First-principles data

[optB88-vdW//rev-vdW-DF2] reaction Cu(dmap)2* → Cu(CH3N(CH3)CH2C(CH3)O)(dmap)* + H* on Al-terminated θ-CuAl2(001) precovered with 1.1 dmap per nm², 1.83 nm² cell, dmap: 1-dimethylamino-2-propoxide (remark: the same calculation in rev-vdW-DF2 missed its lab check on clean surfaces' barriers; the surface itself rearranges; it binds differently on the clean surface): transition-state energy relative to that on the clean surface, both referenced to the gas phase = 0.42 eV
[r2SCAN+rVV10] densified vitreous SiO2, one N2 molecule, one amorphous cell, at its Si8O8 ring bottleneck, nearest atom 1.66 Å from the center in the gas-free matrix, minimum penetrant–matrix distance N–O 2.49 Å (remark: not checked against measurements; the glass is a bond-switching model): permeation barrier (highest point on the lowest-barrier path through the glass, relative to the free gas) = 1.74 eV, ETS − E_min for diffusion (TS: highest point of the easiest path through the glass, min: lowest-energy site) = 1.90 eV, zero-point vibrational energy correction to the permeation barrier height = 0.06 eV
[DD-PBE0 on HSE06 geometries] beta-Si3N4 in #176, point defect Au_Si, charge -2, spin 1/2, about C1 symmetry, nucleus: Si with 4 N at 1.65 to 1.75 Å, 3.17 Å from the atom with the most spin: spin density integrated over the atom's Voronoi cell = 0.006 electrons
[ωB97M-V without VV10//ωB97X-D3(BJ)] gaseous V(O)Me2, name: dimethyloxovanadium (remark: not checked against measurements): average static electronic dipole polarizability = 10.1 Å^3
[DD-r2SCAN] alpha-Al2O3 in #167, point defect Ca_Al, total magnetic moment 2 μB for q = +1 and 1 μB for q = 0 (remark: such values missed their lab check): relaxation energy in charge state +1, from the equilibrium geometry of charge state 0 = 1.43 eV, Huang–Rhys factor in charge state +1, starting from the geometry of charge state 0 = 24, effective harmonic phonon energy of the q = +1 potential energy curve in the +1/0 configuration coordinate diagram = 51 meV, relaxation energy in charge state 0, from the equilibrium geometry of charge state +1 = 1.90 eV, Huang–Rhys factor in charge state 0, starting from the geometry of charge state +1 = 29, effective harmonic phonon energy of the q = 0 potential energy curve in the +1/0 configuration coordinate diagram = 59 meV
[r2SCAN on r2SCAN+rVV10 geometries] bare a-InGaZnO4 surface, surface O atom (bonded to 3 Zn, and to Al of the adsorbate; 1.6 Å below the adsorbate-free surface's top heavy atom) beside intact adsorbed AlEt3, 0.86 nm⁻² coverage (remark: one small patch, and a learned potential made the glass; at best metastable, as a reacted form is lower): Bader atomic charge q(O) in the electronic ground state = -1.41 e, O Bader charge (core-hole state, incl. hole charge) = -0.87 e
[LAK on r2SCAN geometries] amorphous In-Ga-Zn-O (In:Ga:Zn = 3:1:2), O atom (bonded to 2 In, 1 Ga and 1 Zn; 3.04 Å from the defect) at interstitial H (charge -1; as H on metal; nearest metals In at 1.8 Å, In at 2.1 Å, Zn at 2.6 Å, Ga at 3.1 Å and In at 3.2 Å) (remark: such values missed their lab check; a learned potential made the glass; usually not the lowest form at this charge): NQCC C_Q for ¹⁷O = 3.77 MHz
[rev-vdW-DF2] reaction Rh(CH2CHCH2)3* → Rh(CH2CHCH2)2* + CH2CHCH2* on Si-terminated MnP-type RhSi(011) (axes b < a < c) (remark: this method missed its lab check; no saddle, and the path may rise further): activation energy along the proposed path, from the adsorbed reactant = 0.27 eV, apparent barrier along the proposed path, referenced to the gas-phase reactant = -1.01 eV
[a collision-limit estimate on ωB97M-V//PBE0-D3(BJ)] the gas-phase reaction Ti(SiMe3)(OMe)3 → Ti(OMe)3 + SiMe3 (remark: not checked against measurements): log10 of an upper bound on the high-pressure rate constant in s⁻¹ at 200 °C = -0.3, log10 of an upper bound on the high-pressure rate constant in s⁻¹ at 300 °C = 3.4, log10 of an upper bound on the high-pressure rate constant in s⁻¹ at 400 °C = 6.0
[PBE0-D3(BJ)//ωB97X-D3(BJ)] gas-phase dissociative ionization e⁻ + GeMe3(vinyl) → GeMe2(vinyl) + CH3⁺ + 2 e⁻ (remark: not checked against measurements): thermodynamic energy threshold E_thr at 0 K = 13.26 eV
[rev-vdW-DF2] F adatom defect on a suspended 1T-PtSe2 monolayer (remark: not checked against measurements): E_form (neutral, from F2 gas) = -1.27 eV
[LAK on r2SCAN geometries] Ga2O3 with an amorphous structure, Ga atom (bonded to 5 O; to 4 O without the defect; 3.35 Å from the defect) at an O vacancy (charge +2; the missing O was bonded to 3 Ga; nearest metals Ga at 2.3 Å, Ga at 2.4 Å, Ga at 2.7 Å, Ga at 3.0 Å and Ga at 3.3 Å) (remark: such values missed their lab check; a learned potential made the glass): ⁷¹Ga quadrupole coupling C_Q (eQV_zz/h) = 17.7 MHz
[DD-RSH-CAM] wurtzite CdS in #186, point defect C_S: C–S nearest-neighbour bond length for charge +3 = 1.58 angstrom, off-centre displacement of the C atom at charge +3 = 1.43 angstrom, C–S nearest-neighbour bond length for charge +2 = 1.67 angstrom, off-centre displacement of the C atom at charge +2 = 2.41 angstrom, C–Cd nearest-neighbour bond length for charge 0 = 2.28 angstrom, off-centre displacement of the C atom at charge 0 = 0.06 angstrom
[LDA on r2SCAN geometries] cubic ZnTe (zinc telluride) in #216, (111) CTB, rotational twin, 3% out-of-plane tensile strain, constant-stress energetics (work against the stress included): change in electron potential energy across the fault in the direction of the cation face = -0.012 eV
[HSE06 ΔSCF] nitrided GeO2 on Ge(001), Ge atom (bonded to 3 O at 1.74 to 1.76 Å and 1 N at 1.84 Å; 1.6 Å into the amorphous GeO2 from the interface) in a stack (remark: atoms' shifts narrowly missed their lab check; one small model of the interface; includes this model's interface dipole): Ge 2p binding energy shift relative to the average inside the Ge layer = 1.82 eV
[LAK] V_O defect in the Mo(110)–m-HfO2(010)–Mo(110) sandwich, in m-HfO2, 4.5 Å from the outermost atomic plane of the electrode at interface 2, coordinated by 3 Hf, 9.4×10¹³ cm⁻² (remark: one site in one model; another charge is nearly as low): defect charge q for the Fermi level at that of the electrode = 1 e, electron transfer to the electrode from the defect (QTAIM/Bader), number of electrons = 0.33